Calculated properties

crystal & symmetry & theory & result \\
\hline
chalcopyrite ZnGeP2 & I-42d & r2SCAN & percentage change in lattice constant a for a volume change of 1% 0.34; axial strain εc (%) at a volume strain of 1% 0.32 \\
beta-ZrMo2O8 & - & r2SCAN & percentage change in lattice constant a for a volume change of 1% -0.03; relative change in lattice constant b (%) for a volume expansion of 1% 0.74; axial strain εc (%) at a volume strain of 1% 0.32 \\
ZnMnF5 & C2/c & r2SCAN+U & percentage change in lattice constant a for a volume change of 1% 0.29; relative change in lattice constant b (%) for a volume expansion of 1% 0.24; axial strain εc (%) at a volume strain of 1% 0.45 \\
YMnSi & P4/nmm & r2SCAN & percentage change in lattice constant a for a volume change of 1% 0.34; axial strain εc (%) at a volume strain of 1% 0.31 \\
Sr3YRhO6 & R-3c & r2SCAN & percentage change in lattice constant a for a volume change of 1% 0.38; axial strain εc (%) at a volume strain of 1% 0.24 \\
La2TeO6 & P2_12_12_1 & r2SCAN & percentage change in lattice constant a for a volume change of 1% 0.23; relative change in lattice constant b (%) for a volume expansion of 1% 0.38; axial strain εc (%) at a volume strain of 1% 0.39 \\
InP3O9 & Cc & r2SCAN & percentage change in lattice constant a for a volume change of 1% 0.30; relative change in lattice constant b (%) for a volume expansion of 1% 0.20; axial strain εc (%) at a volume strain of 1% 0.31 \\
BaPr2ZnS5 & I4/mcm & r2SCAN & percentage change in lattice constant a for a volume change of 1% 0.35; axial strain εc (%) at a volume strain of 1% 0.30 \\
ordered HgTe0.75S0.25 & P-4m2 & r2SCAN+rVV10 & percentage change in lattice constant a for a volume change of 1% 0.31; axial strain εc (%) at a volume strain of 1% 0.38 \\
HgP2 & R3m & r2SCAN+rVV10 & percentage change in lattice constant a for a volume change of 1% 0.14; axial strain εc (%) at a volume strain of 1% 0.71 \\
NbTe4 & P4/mcc & r2SCAN+rVV10 & percentage change in lattice constant a for a volume change of 1% 0.33; axial strain εc (%) at a volume strain of 1% 0.35 \\
ZnS & P3m1 & r2SCAN & percentage change in lattice constant a for a volume change of 1% 0.34; axial strain εc (%) at a volume strain of 1% 0.32 \\
LaCuSb2 & P4/nmm & r2SCAN+rVV10 & percentage change in lattice constant a for a volume change of 1% 0.24; axial strain εc (%) at a volume strain of 1% 0.52 \\
B-type Dy2O3 & - & r2SCAN & percentage change in lattice constant a for a volume change of 1% 0.50; relative change in lattice constant b (%) for a volume expansion of 1% 0.22; axial strain εc (%) at a volume strain of 1% 0.31 \\
YZnPO & R-3m & r2SCAN & percentage change in lattice constant a for a volume change of 1% 0.31; axial strain εc (%) at a volume strain of 1% 0.37 \\
α-CaCr2O4 & - & r2SCAN+U & percentage change in lattice constant a for a volume change of 1% 0.32; relative change in lattice constant b (%) for a volume expansion of 1% 0.38; axial strain εc (%) at a volume strain of 1% 0.30 \\